Relaxed structures from a DFT study of these cases, among others:
- a bilayer of PtSSe (S-Pt-Se from the bottom) in AbC AcB stacking; sites lettered from the bottom, anions in capitals
- a bilayer of PtSSe (S-Pt-Se from the bottom) in AbC BaC stacking; sites lettered from the bottom, anions in capitals
- a bilayer of PtSSe (S-Pt-Se from the bottom) midway between AbC AcB and AbC BaC stacking; sites lettered from the bottom, anions in capitals
- a bilayer of PtSSe (S-Pt-Se from the bottom) in AbC CbA stacking; sites lettered from the bottom, anions in capitals
- a bilayer of PtSSe (S-Pt-Se from the bottom) sliding from AbC AcB to AbC BaC stacking; sites lettered from the bottom, anions in capitals
- a bilayer of PtSSe (S-Pt-Se from the bottom) with its upper layer shifted 1/6 of the cell's long diagonal from AbC CbA stacking; sites lettered from the bottom, anions in capitals
- a bilayer of PtSSe (S-Pt-Se from the bottom) with its upper layer shifted 5/12 of the cell's long diagonal from AbC CbA stacking; sites lettered from the bottom, anions in capitals
- a bilayer of PtSSe (S-Pt-Se from the bottom) with its upper layer shifted 7/12 of the cell's long diagonal from AbC CbA stacking; sites lettered from the bottom, anions in capitals

They can include metastable forms, forms that only their symmetry keeps from distorting, and reference structures, such as a clean host or a free molecule. Many lattices were held, and may come from another functional.

A free-standing sheet (2 Pt, 2 S and 2 Se atoms), relaxed in r2SCAN+rVV10:
6
Lattice="3.1233 -1.8033 0 3.1233 1.8033 0 0 0 23" pbc="T T F"
S 0 0 7.029
Pt 2.082 0 8.254
Se 4.164 0 9.608
S 4.164 0 13.393
Pt 2.082 0 14.619
Se 0 0 15.972

A free-standing sheet (2 Pt, 2 S and 2 Se atoms), relaxed in r2SCAN+rVV10 with the layers' lateral shift held:
6
Lattice="3.1233 -1.8033 0 3.1233 1.8033 0 0 0 23" pbc="T T F"
S 0.001 0 7.195
Pt 2.084 0 8.422
Se 4.161 0 9.774
S 5.209 0 13.227
Pt 3.122 0 14.452
Se 1.039 0 15.805

A free-standing sheet (2 Pt, 2 S and 2 Se atoms), relaxed in r2SCAN+rVV10:
6
Lattice="3.1233 -1.8033 0 3.1233 1.8033 0 0 0 23" pbc="T T F"
S 0 0 7.44
Pt 2.082 0 8.669
Se 4.164 0 10.016
S 0 0 12.981
Pt 4.164 0 14.206
Se 2.082 0 15.562

A free-standing sheet (2 Pt, 2 S and 2 Se atoms), relaxed in r2SCAN+rVV10 with the layers' lateral shift held:
6
Lattice="3.1233 -1.8033 0 3.1233 1.8033 0 0 0 23" pbc="T T F"
S 0 0 7.404
Pt 2.08 0 8.633
Se 4.166 0 9.981
S 0.519 0 13.017
Pt 4.685 0 14.242
Se 2.604 0 15.597

A free-standing sheet (2 Pt, 2 S and 2 Se atoms), relaxed in r2SCAN+rVV10 with the layers' lateral shift held:
6
Lattice="3.1233 -1.8033 0 3.1233 1.8033 0 0 0 23" pbc="T T F"
S 0.001 0 7.379
Pt 2.081 0 8.607
Se 4.165 0 9.956
S 1.042 0 13.043
Pt 5.204 0 14.267
Se 3.124 0 15.622

A free-standing sheet (2 Pt, 2 S and 2 Se atoms), relaxed in r2SCAN+rVV10 with the layers' lateral shift held:
6
Lattice="3.1233 -1.8033 0 3.1233 1.8033 0 0 0 23" pbc="T T F"
S 0.002 0 7.422
Pt 2.082 0 8.65
Se 4.163 0 9.999
S 1.565 0 13.001
Pt 5.724 0 14.223
Se 3.643 0 15.579

A free-standing sheet (2 Pt, 2 S and 2 Se atoms), relaxed in r2SCAN+rVV10:
6
Lattice="3.1233 -1.8033 0 3.1233 1.8033 0 0 0 23" pbc="T T F"
S 0 0 7.463
Pt 2.082 0 8.691
Se 4.164 0 10.041
S 2.082 0 12.96
Pt 0 0 14.181
Se 4.164 0 15.538

A free-standing sheet (2 Pt, 2 S and 2 Se atoms), relaxed in r2SCAN+rVV10 with the layers' lateral shift held:
6
Lattice="3.1233 -1.8033 0 3.1233 1.8033 0 0 0 23" pbc="T T F"
S 6.245 0 7.199
Pt 2.081 0 8.425
Se 4.168 0 9.777
S 3.119 0 13.223
Pt 1.044 0 14.448
Se 5.207 0 15.802

A free-standing sheet (2 Pt, 2 S and 2 Se atoms), relaxed in rev-vdW-DF2:
6
Lattice="3.1418 -1.8139 0 3.1418 1.8139 0 0 0 23" pbc="T T F"
S 0 0 7.069
Pt 2.095 0 8.296
Se 4.189 0 9.657
S 4.189 0 13.344
Pt 2.095 0 14.57
Se 0 0 15.931

A free-standing sheet (2 Pt, 2 S and 2 Se atoms), relaxed in rev-vdW-DF2 with the layers' lateral shift held:
6
Lattice="3.1418 -1.8139 0 3.1418 1.8139 0 0 0 23" pbc="T T F"
S 0.001 0 7.239
Pt 2.097 0 8.466
Se 4.185 0 9.826
S 5.241 0 13.174
Pt 3.14 0 14.4
Se 1.045 0 15.762

A free-standing sheet (2 Pt, 2 S and 2 Se atoms), relaxed in rev-vdW-DF2:
6
Lattice="3.1418 -1.8139 0 3.1418 1.8139 0 0 0 23" pbc="T T F"
S 0 0 7.505
Pt 2.095 0 8.735
Se 4.189 0 10.088
S 0 0 12.906
Pt 4.189 0 14.134
Se 2.095 0 15.498

A free-standing sheet (2 Pt, 2 S and 2 Se atoms), relaxed in rev-vdW-DF2 with the layers' lateral shift held:
6
Lattice="3.1418 -1.8139 0 3.1418 1.8139 0 0 0 23" pbc="T T F"
S 0 0 7.467
Pt 2.092 0 8.697
Se 4.191 0 10.051
S 0.522 0 12.945
Pt 4.712 0 14.171
Se 2.62 0 15.535

A free-standing sheet (2 Pt, 2 S and 2 Se atoms), relaxed in rev-vdW-DF2 with the layers' lateral shift held:
6
Lattice="3.1418 -1.8139 0 3.1418 1.8139 0 0 0 23" pbc="T T F"
S 0.002 0 7.442
Pt 2.093 0 8.671
Se 4.189 0 10.028
S 1.048 0 12.97
Pt 5.234 0 14.195
Se 3.143 0 15.559

A free-standing sheet (2 Pt, 2 S and 2 Se atoms), relaxed in rev-vdW-DF2 with the layers' lateral shift held:
6
Lattice="3.1418 -1.8139 0 3.1418 1.8139 0 0 0 23" pbc="T T F"
S 0.002 0 7.484
Pt 2.094 0 8.713
Se 4.187 0 10.071
S 1.574 0 12.929
Pt 5.757 0 14.152
Se 3.665 0 15.517

A free-standing sheet (2 Pt, 2 S and 2 Se atoms), relaxed in rev-vdW-DF2:
6
Lattice="3.1418 -1.8139 0 3.1418 1.8139 0 0 0 23" pbc="T T F"
S 0 0 7.528
Pt 2.095 0 8.757
Se 4.189 0 10.115
S 2.095 0 12.886
Pt 0 0 14.107
Se 4.189 0 15.473

A free-standing sheet (2 Pt, 2 S and 2 Se atoms), relaxed in rev-vdW-DF2 with the layers' lateral shift held:
6
Lattice="3.1418 -1.8139 0 3.1418 1.8139 0 0 0 23" pbc="T T F"
S 6.281 0 7.244
Pt 2.093 0 8.471
Se 4.193 0 9.831
S 3.137 0 13.169
Pt 1.05 0 14.394
Se 5.238 0 15.757

A free-standing sheet (2 Pt, 2 S and 2 Se atoms), relaxed in optB86b-vdW:
6
Lattice="3.1393 -1.8125 0 3.1393 1.8125 0 0 0 23" pbc="T T F"
S 0 0 7.069
Pt 2.093 0 8.296
Se 4.186 0 9.659
S 4.186 0 13.342
Pt 2.093 0 14.569
Se 0 0 15.931

A free-standing sheet (2 Pt, 2 S and 2 Se atoms), relaxed in optB86b-vdW with the layers' lateral shift held:
6
Lattice="3.1393 -1.8125 0 3.1393 1.8125 0 0 0 23" pbc="T T F"
S 0.001 0 7.236
Pt 2.096 0 8.464
Se 4.182 0 9.824
S 5.236 0 13.175
Pt 3.137 0 14.402
Se 1.044 0 15.765

A free-standing sheet (2 Pt, 2 S and 2 Se atoms), relaxed in optB86b-vdW:
6
Lattice="3.1393 -1.8125 0 3.1393 1.8125 0 0 0 23" pbc="T T F"
S 0 0 7.499
Pt 2.093 0 8.73
Se 4.186 0 10.084
S 0 0 12.91
Pt 4.186 0 14.138
Se 2.093 0 15.504

A free-standing sheet (2 Pt, 2 S and 2 Se atoms), relaxed in optB86b-vdW with the layers' lateral shift held:
6
Lattice="3.1393 -1.8125 0 3.1393 1.8125 0 0 0 23" pbc="T T F"
S 0 0 7.461
Pt 2.09 0 8.692
Se 4.188 0 10.047
S 0.521 0 12.949
Pt 4.709 0 14.176
Se 2.618 0 15.541

A free-standing sheet (2 Pt, 2 S and 2 Se atoms), relaxed in optB86b-vdW with the layers' lateral shift held:
6
Lattice="3.1393 -1.8125 0 3.1393 1.8125 0 0 0 23" pbc="T T F"
S 0.002 0 7.437
Pt 2.091 0 8.666
Se 4.186 0 10.024
S 1.047 0 12.974
Pt 5.23 0 14.199
Se 3.141 0 15.565

A free-standing sheet (2 Pt, 2 S and 2 Se atoms), relaxed in optB86b-vdW with the layers' lateral shift held:
6
Lattice="3.1393 -1.8125 0 3.1393 1.8125 0 0 0 23" pbc="T T F"
S 0.002 0 7.478
Pt 2.093 0 8.707
Se 4.184 0 10.066
S 1.573 0 12.934
Pt 5.752 0 14.157
Se 3.662 0 15.523

A free-standing sheet (2 Pt, 2 S and 2 Se atoms), relaxed in optB86b-vdW:
6
Lattice="3.1393 -1.8125 0 3.1393 1.8125 0 0 0 23" pbc="T T F"
S 0 0 7.523
Pt 2.093 0 8.752
Se 4.186 0 10.111
S 2.093 0 12.889
Pt 0 0 14.112
Se 4.186 0 15.479

A free-standing sheet (2 Pt, 2 S and 2 Se atoms), relaxed in optB86b-vdW with the layers' lateral shift held:
6
Lattice="3.1393 -1.8125 0 3.1393 1.8125 0 0 0 23" pbc="T T F"
S 6.276 0 7.241
Pt 2.091 0 8.468
Se 4.19 0 9.83
S 3.134 0 13.171
Pt 1.049 0 14.397
Se 5.234 0 15.76

A free-standing sheet (2 Pt, 2 S and 2 Se atoms), relaxed in LDA:
6
Lattice="3.1145 -1.7982 0 3.1145 1.7982 0 0 0 23" pbc="T T F"
S 0 0 7.152
Pt 2.076 0 8.343
Se 4.153 0 9.671
S 4.153 0 13.329
Pt 2.076 0 14.52
Se 0 0 15.848

A free-standing sheet (2 Pt, 2 S and 2 Se atoms), relaxed in LDA with the layers' lateral shift held:
6
Lattice="3.1145 -1.7982 0 3.1145 1.7982 0 0 0 23" pbc="T T F"
S 0.001 0 7.346
Pt 2.079 0 8.537
Se 4.149 0 9.865
S 5.195 0 13.135
Pt 3.112 0 14.326
Se 1.036 0 15.655

A free-standing sheet (2 Pt, 2 S and 2 Se atoms), relaxed in LDA:
6
Lattice="3.1145 -1.7982 0 3.1145 1.7982 0 0 0 23" pbc="T T F"
S 0 0 7.65
Pt 2.076 0 8.845
Se 4.153 0 10.166
S 0 0 12.826
Pt 4.153 0 14.022
Se 2.076 0 15.354

A free-standing sheet (2 Pt, 2 S and 2 Se atoms), relaxed in LDA with the layers' lateral shift held:
6
Lattice="3.1145 -1.7982 0 3.1145 1.7982 0 0 0 23" pbc="T T F"
S 0.001 0 7.613
Pt 2.074 0 8.807
Se 4.154 0 10.13
S 0.517 0 12.865
Pt 4.671 0 14.058
Se 2.598 0 15.391

A free-standing sheet (2 Pt, 2 S and 2 Se atoms), relaxed in LDA with the layers' lateral shift held:
6
Lattice="3.1145 -1.7982 0 3.1145 1.7982 0 0 0 23" pbc="T T F"
S 0.002 0 7.587
Pt 2.074 0 8.78
Se 4.152 0 10.106
S 1.039 0 12.892
Pt 5.188 0 14.083
Se 3.116 0 15.416

A free-standing sheet (2 Pt, 2 S and 2 Se atoms), relaxed in LDA with the layers' lateral shift held:
6
Lattice="3.1145 -1.7982 0 3.1145 1.7982 0 0 0 23" pbc="T T F"
S 0.002 0 7.631
Pt 2.076 0 8.824
Se 4.151 0 10.151
S 1.56 0 12.848
Pt 5.706 0 14.037
Se 3.634 0 15.371

A free-standing sheet (2 Pt, 2 S and 2 Se atoms), relaxed in LDA:
6
Lattice="3.1145 -1.7982 0 3.1145 1.7982 0 0 0 23" pbc="T T F"
S 0 0 7.674
Pt 2.076 0 8.867
Se 4.153 0 10.195
S 2.076 0 12.805
Pt 0 0 13.994
Se 4.153 0 15.328

A free-standing sheet (2 Pt, 2 S and 2 Se atoms), relaxed in LDA with the layers' lateral shift held:
6
Lattice="3.1145 -1.7982 0 3.1145 1.7982 0 0 0 23" pbc="T T F"
S 6.227 0 7.354
Pt 2.074 0 8.545
Se 4.156 0 9.873
S 3.11 0 13.127
Pt 1.041 0 14.317
Se 5.192 0 15.647

A free-standing sheet (2 Pt, 2 S and 2 Se atoms), relaxed in r2SCAN+rVV10 with the layers' lateral shift held:
6
Lattice="3.1233 -1.8033 0 3.1233 1.8033 0 0 0 23" pbc="T T F"
S 3.124 1.801 7.295
Pt 2.081 -0.002 8.522
Se 4.165 0.004 9.873
S 1.042 0.446 13.126
Pt 5.204 0.453 14.35
Se 3.124 0.453 15.705
